According to TASK, Sr2MgSe3 (strontium magnesium selenide) in #164 has a hole mass (harmonic mean over directions) of 0.543 m_e.

According to vdW-DF2, ordered Ga0.875Al0.125S in #156 has a hole mass (harmonic mean over directions) of 0.441 m_e.

At the PBEsol level, Mg3STe2 in #44 shows a hole mass (harmonic mean over directions) of 0.685 m_e, a shear modulus (Hill average) of 13.46 GPa, a Young's modulus (Hill average) of 36.49 GPa, a Poisson's ratio (Hill average) of 0.356 and a longitudinal speed of sound in a polycrystal of 4.203 km/s.

According to r2SCAN, 33R-SiC in #160 ((10-10) in-plane biaxial strain of +2.4%) has a hole mass (harmonic mean over directions) of 0.620 m_e, an energy relative to the unstrained cell of 20.31 meV/atom and a mean in-plane stress, positive in tension of 12.71 GPa. Experimentally, unstrained SiC (phase not stated) has a hole mass of 1 m_e.

According to r2SCAN, C12H14N4O6Cd in #2 (remark: doubtful) has a hole mass (harmonic mean over directions) of 2.833 m_e.

According to SCAN+rVV10, Pb2Sn2HgS5 (lead tin mercury sulfide) in #8 (+1.5% biaxial strain in (001), no Poisson relaxation) (remark: doubtful) has a hole mass (harmonic mean over directions) of 0.387 m_e.

At the SOGGA level, CdZn3Se3Te in R3m (on the lattice of MgZn3Se3Te) shows a hole mass (harmonic mean over directions) of 0.202 m_e.

According to r2SCAN+D4, C10H10Cl6IN2P in #12 (remark: doubtful) has a hole mass (harmonic mean over directions) of 2.014 m_e.

According to PBEsol, intermetallic Rb2K2CdBi2 in #166 ((10-10) in-plane biaxial strain of +2%) (remark: doubtful: the gap is so narrow that the bands may be inverted) has a hole mass (harmonic mean over directions) of 1.205 m_e.

According to TM, Pb4SSe2Te in #121 has a hole mass (harmonic mean over directions) of 0.540 m_e.

At the PBEsol level, SrCaTi4O10 (strontium calcium titanium oxide) in #1 ((100) in-plane biaxial strain of -3%) (remark: doubtful) shows a hole mass (harmonic mean over directions) of 1.169 m_e.

At the HSE06 level, an ultrathin sheet of WMoS3Se (uniaxially strained in-plane by +2%, normal to a shortest lattice vector) (remark: doubtful) shows a hole mass (harmonic mean over directions) of 0.424 m_e.

According to LDA, NaBiTi2O6 (sodium bismuth titanium oxide) in #146 ((0001) in-plane biaxial strain of +2.4%) has a hole mass (harmonic mean over directions) of 7.690 m_e.

According to r2SCAN, Tl2PdF3Br in #38 (remark: doubtful) has a hole mass (harmonic mean over directions) of 2.371 m_e.

At the PBEsol level, Zr2N2O in #139 ((100) in-plane biaxial strain of +1%) (remark: doubtful) shows a hole mass (harmonic mean over directions) of 0.755 m_e.

At the HLE16 level, Na4Li4HfSnO8 in P-1 (remark: doubtful) shows a hole mass (harmonic mean over directions) of 2.107 m_e.